Cu2NF [P-4m2, #115], neutral v_Cu center, relative to the pure elements, supercell of 32 atoms | PET-OMat-S (machine-learned potential) | formation energy 1.1 eV
VMoS2Se2 [P3m1, #156], neutral Va_Se center (next to 3 V), relative to the pure elements, supercell of 24 atoms | DFT-LDA (remark: doubtful: it includes the strain energy of another functional's geometry) | formation energy 1.7 eV
AlGa2PSb2 [P3m1, #156], neutral v_Al center, relative to the pure elements, supercell of 24 atoms | PBEsol+D3 (remark: doubtful: it includes the strain energy of another functional's geometry) | formation energy 2.2 eV
CaFCl [P63/mmc], neutral F vacancy, 24-atom cell, from the pure elements | SevenNet-l3i5 (machine-learned potential) | formation energy 5.7 eV
Nb3Sb [Pm-3n, #223], neutral v_Sb center, 32-atom supercell, Nb-rich conditions | SevenNet-0 (machine-learned potential) | formation energy 2.1 eV
Cd5HgS5Se [P31m], neutral H interstitial, 36-atom cell, from the pure elements | PET-OMat-S (machine-learned potential) | formation energy 0.6 eV
La3YO6 [P3m1], neutral O vacancy (site 5 of 6), 40-atom cell, from the pure elements | DFT (PBEsol) | formation energy 6.5 eV
WTiN2 [P-3m1], neutral W vacancy, 36-atom cell, from the pure elements | DFT (PBEsol) | formation energy 2.0 eV